Computed values

Calculations on VNiSi (P6₃/mmc) with DFT (LDA) yield a volume of 11.4 Å³ per atom. Calculations on KNa₂CuO₂ (I4/mmm) with AM05 yield a formation energy per atom of -1.10 eV/atom. With DFT (r2SCAN), we obtain for Sc₄AsSb₂Bi (P2/m) ((001) in-plane biaxial strain of -3.6%) a largest Sb–ligand distance in the first coordination shell of 2.966 Å and a perpendicular strain ε_⊥ along the (001) normal of 3.379 %. With r²SCAN+rVV10, we obtain for SnF₂ (C2/m) (remark: without LO-TO splitting) a highest optical phonon frequency at Γ of 397 cm-1. Calculations on Pd2CuZn (Cmmm) with DFT (r2SCAN) yield a volume of 13.5 Å³ per atom. Calculations on ScCo₂Al (Fm3̄m) (with the lattice vectors of ScCo₂Sn) with DFT (PBEsol) yield a theoretical VBM–CBM gap of 0.00 eV. With RPA@r²SCAN, we obtain for ZnHfN2 (R-3m) a formation energy per atom of -1.04 eV/atom. With DFT (r2SCAN), we obtain for Ga2Al2As3Sb (C2) (-1% biaxial strain in the (001) plane) a lowest zone-center optical phonon frequency (negative if imaginary) of 80.54 cm-1. With DFT (PBEsol), we obtain for SrAl₂Ga₂S₇ (P1̄) a volume of 24.0 Å³ per atom. Calculations on hexagonal WSi₂ (ε_[112̄0] = -0.8%, uniaxial) with DFT (r2SCAN) yield a strain energy per atom of 1.128 meV per atom and a uniaxial stress (tension positive) of -3.410 GPa. With DFT (PBEsol), we obtain for MnP-type NiSi (Pnma) (ε_[010] = +0.75%, uniaxial) an electron-phonon mass enhancement parameter λ of 0.196 and an electronic mean free path at T = 300 K of 16.24 nm. With MACE-MPA-0 (machine-learned potential), we obtain for Y₂PtN₂ (I4/mmm) an elastic constant C44 of 66.20 GPa, a Poisson's ratio ν_H in the Hill approximation of 0.226, a polycrystalline longitudinal sound velocity of 4.994 km/s, a speed of sound (shear waves, polycrystal) of 2.971 km/s and a Debye temperature from elastic wave velocities of 394.6 K. With DFT (r2SCAN), we obtain for Al₂BP₂As (P3m1) an electron effective mass of 0.35 mₑ. Calculations on Pd₂CuAgSn₈ (I4/mmm) with WC (remark: doubtful: it includes the strain energy of another functional's geometry) yield an energy of mixing ΔE_mix (reference states: PdAgSn₄ and PdCuSn₄, both in space group P4/mmm) of 0.468 meV per atom. With PBEsol0, we obtain for HgB₂C₈N₈ (P3̄m1) ((0001) in-plane biaxial strain of +1.5%) a theoretical VBM–CBM gap of 7.22 eV. With hybrid DFT (HSE06), we obtain for LiSr₂NTe (P4/mmm) a theoretical smallest valence-to-conduction band gap at the same k-point of 0.980 eV.